DFT results

formula	theory	remark	closest Al(ads)–Ir(surf) contact [Å]	shortest adsorbate-surface Al-Al bond length [Å]	closest H(ads)–Ir(surf) contact [Å]	internal Al-N bond length of the adsorbate [Å]	internal C-N bond length of the adsorbate [Å]
AlH(N(CH3)3) adsorbed on Al/Ir-terminated IrAl(110)	rev-vdW-DF2	a bond is so stretched that an adsorbate may be little more than its pieces	2.32	2.78	1.66	2.02	1.49